According to DFT-r2SCAN, Sc₅Al₂Sb (space group I4/mcm) has a N(EF) of 0.72 per eV per atom.

At the DFT-r2SCAN level, Nb₂VPd (space group P4/mmm) shows a N(EF) of 1.05 per eV per atom.

At the DFT-r2SCAN level, Ca₄AuAl (space group P2₁/m) shows a N(EF) of 0.68 per eV per atom.

According to DFT-r2SCAN, ZrZn₂Ge₂ (space group Cmcm) has a N(EF) of 0.28 per eV per atom.

According to DFT-r2SCAN, VZn6 (space group Fm-3m) has a N(EF) of 0.45 per eV per atom.

At the DFT-r2SCAN level, iron palladium (space group Pmma) shows a N(EF) of 0.62 per eV per atom.

At the DFT-r2SCAN level, ZrV₄W (space group F-43m) shows a N(EF) of 1.55 per eV per atom.

According to DFT-r2SCAN, ordered Hf₀.₅Zr₀.₅Ge (space group Pmc2₁) has a N(EF) of 0.17 per eV per atom.

At the DFT-r2SCAN level, Cs₂CaZn₃F₁₂ (space group R-3m) shows a N(EF) of 0.27 per eV per atom.

At the DFT-r2SCAN level, Au₂In₂Bi (space group Cmc2₁) shows a N(EF) of 0.34 per eV per atom.

At the DFT-r2SCAN level, TmWC₂ (space group Pnma) shows a N(EF) of 0.28 per eV per atom.

According to DFT-r2SCAN, Ta₅W₃ (space group P4/mmm) has a N(EF) of 0.86 per eV per atom.

According to DFT-r2SCAN, CaLa₂Zn₉ (space group R-3m) has a N(EF) of 0.53 per eV per atom.

According to r2SCAN+rVV10, Ni₂AsS₂ (space group P6₃/mmc) has a N(EF) of 0.35 per eV per atom.

At the DFT-r2SCAN level, ScHf₅Co₆ (space group Cmmm) shows a N(EF) of 0.36 per eV per atom.

At the DFT-r2SCAN level, La₅Ni₂Ge₅ (space group C2/m) shows a N(EF) of 0.64 per eV per atom.

According to DFT-r2SCAN, MgPtAgZn (space group F-43m) has a N(EF) of 0.30 per eV per atom.

At the DFT-r2SCAN level, ScZrAg6 (space group Pmm2) shows a N(EF) of 0.53 per eV per atom.

According to DFT-r2SCAN, Sc2HfZrN4 (space group P2/m) has a N(EF) of 0.23 per eV per atom.

According to DFT-r2SCAN, VCr (space group Imma) has a N(EF) of 0.91 per eV per atom.

At the r2SCAN+U level, AmTiSi₃O₉ (space group P-6c2) shows a N(EF) of 0.32 per eV per atom.

According to DFT-r2SCAN, tantalum diphosphide (space group C2/m) has a N(EF) of 0.048 per eV per atom.

According to DFT-r2SCAN, α-plutonium disilicide has a N(EF) of 0.47 per eV per atom.

At the DFT-r2SCAN level, Mg₂Zn₂Sn (space group Cmmm) shows a N(EF) of 0.32 per eV per atom.